First-principles data

Q: What does transition-state theory on RPBE//r2SCAN+rVV10 give for the reaction SiH3Cl(g) → SiH2Cl* + H* (dissociative adsorption) at two neighbouring rebonded atoms at a step's foot (bare Si and bare Si) on clean silicon (001) 2×1 surface with SB steps of the rebonded type (surface cell area 4.73 nm²) (remark: r2SCAN+rVV10 missed its lab check on barriers; the steps were kept buckled, though a level form with spins is lower in some methods)?
A: The base-10 logarithm of the per-site rate (s⁻¹, per free site) of barrier crossing from the gas at 1 Torr and 400 °C is -0.1, the base-10 logarithm of the per-site rate (s⁻¹, per free site) of barrier crossing from the gas at 1 Torr and 600 °C is 0.5, the base-10 logarithm of the per-site rate (s⁻¹, per free site) of barrier crossing from the gas at 1 Torr and 800 °C is 0.8 and the base-10 logarithm of the per-site rate (s⁻¹, per free site) of barrier crossing from the gas at 1 Torr and 1000 °C is 1.1.

Task: estimate the HSE06-D3(BJ)//r2SCAN+rVV10 result for the reaction [C6H5S]* + HfCp(NMe2)3 → NMe2* + [C6H5S]Hf(C5H5)(NMe2)2 (HfCp(NMe2)3 = (cyclopentadienyl)tris(dimethylamido)hafnium) at a full inhibitor layer of benzenethiol (bound by PhSH + NH2* → C6H5S* + NH3; 3.4 per nm²) on a-Si3N4 with 4.3 NH2/nm² and 4.3 NH/nm² (1.16 nm² surface unit cell) (remark: not checked against measurements; from a constrained structure, not a true saddle; its edge-sharing tetrahedra may be unusually reactive; one patch of a glass that a learned potential made; the slab has a lower form).
Answer: ΔE‡ relative to the separated reactants 5.06 eV and activation barrier from the adsorbed state 5.84 eV

Task: estimate the r2SCAN + defect scattering theory result for a boron-on-silicon substitution (B_Si) in zirconium disilicide in Cmcm (Si site, Wyckoff 4c, nearest neighbor Si, d_NN = 2.39 Å) (remark: not checked against measurements).
Answer: isotropic average of the dilute-limit defect resistivity per at.% 2.80 μΩ cm per at.%, dρ_0,a/dc (c → 0) 2.19 μΩ cm per at.%, dρ_0,b/dc (c → 0) 4.71 μΩ cm per at.% and Δρ_0,c per at.% in the dilute limit 1.49 μΩ cm per at.%

Task: estimate the r2SCAN+rVV10//rev-vdW-DF2 result for the reaction NiCp2* → Ni(Cp)* + (Cp)* on Ni-terminated δ-Ni2Si(100) (axes b < a < c) precovered with 6.4 CH3 per nm² (1.57 nm² surface supercell) (remark: the same calculation in rev-vdW-DF2 missed its lab check on clean surfaces' barriers; a lower path may have been missed; DFT didn't follow the whole path).
Answer: barrier height from the adsorbed reactant to the transition state 1.49 eV and TS energy vs. gas-phase reactant 0.78 eV

Task: estimate the r2SCAN+rVV10 result for the (11-20) 180° domain wall in wurtzite Zn0.833Ca0.167O (armchair 180° wall, one random site decoration, 240 sites).
Answer: unit-cell parameter a in the single-domain state 3.320 Å and c_single-domain 5.208 Å

Q: What does r2SCAN-D4//ωB97X-D3(BJ) give for the gas-phase ion-pair formation e⁻ + ReOCl2 → ReOCl⁺ + Cl⁻ + e⁻ (remark: not checked against measurements)?
A: The thermochemical threshold at 0 K is 9.70 eV.

Task: estimate the RPBE + dilute-defect thermodynamics with r2SCAN vibrations result for Si vacancy in ScSi in Cmcm (remark: the same calculation in r2SCAN missed its lab check on diffusion in compounds).
Answer: log10 c_eq (per lattice site) at 400 °C, stoichiometric composition -13.8, log₁₀ of the thermal-equilibrium defect concentration per lattice site at 400 °C for an 0.2 at.% Sc excess -2.4 and log₁₀ of the thermal-equilibrium defect concentration per lattice site at 400 °C for an 0.2 at.% Si excess -21.4

Task: estimate the r2SCAN+rVV10 result for the reaction O-MoCl2(OH)2* + H2O → O-MoCl(OH)3* + HCl (co-reactant's ligand exchange; following O-H* + MoCl5 → O-MoCl4* + HCl and then O-MoCl4* + H2O → O-MoCl3(OH)* + HCl and then O-MoCl3(OH)* + H2O → O-MoCl2(OH)2* + HCl; the grafted Mo is bonded to one O of the surface) on hydroxylated (101) surface of α-cristobalite SiO2, 4.9 OH nm⁻², all single silanols (surface cell area 1.63 nm²).
Answer: ZPE correction to the adsorption energy of the unreacted adsorbed state 0.12 eV